Computed values

compound; case; theory; remark; result
amorphous In-Ga-Zn oxide (In:Ga:Zn = 5:1:3); "In atom (with a share of the trapped electrons; neighbours O at 2.08, 2.22, 2.28 and 2.59 Å; nearest metal In at 2.84 Å; 2.0 Å from the defect) at an O vacancy (charge 0; the missing O was bonded to 3 In and 1 Ga; nearest metals In at 2.0 Å, In at 2.1 Å, In at 2.3 Å, Ga at 2.6 Å and In at 3.5 Å)"; HSE06 on r²SCAN geometries; "such values missed their lab check, which had only other elements; a learned potential made the glass; it may ionize in a larger cell"; "¹¹⁵In C_Q -403 MHz; asymmetry parameter of the nuclear quadrupole interaction 0.59"
low-density non-crystalline InGaZnO4 (mass density 4.75 g/cm³); "In atom (bonded to 5 O; 3.65 Å from the defect) at an O vacancy (charge 0; the missing O was bonded to 1 In, 1 Ga and 1 Zn; nearest metals In at 1.6 Å, Ga at 1.7 Å, Zn at 1.8 Å, In at 3.7 Å and Zn at 4.0 Å)"; HSE06 on r²SCAN geometries; "such values missed their lab check, which had only other elements; a learned potential made the glass"; ¹¹⁵In C_Q -160 MHz
In-Ga-Zn oxide (amorphous, 2:1:2 metal atomic ratio); In atom (bonded to 5 O at 2.09 to 2.31 Å), melt-quench model no. 4, without defects; HSE06 on r²SCAN geometries; "such values missed their lab check, which had only other elements; a learned potential made the glass"; ¹¹⁵In C_Q 181 MHz
In-Ga-Zn oxide (amorphous, 10:1:1 metal atomic ratio); In atom (bonded to 6 O at 2.06 to 2.29 Å), melt-quench model no. 3, without defects; LAK on r²SCAN geometries; "such values missed their lab check, which had only other elements; a learned potential made the glass"; ¹¹⁵In C_Q 226 MHz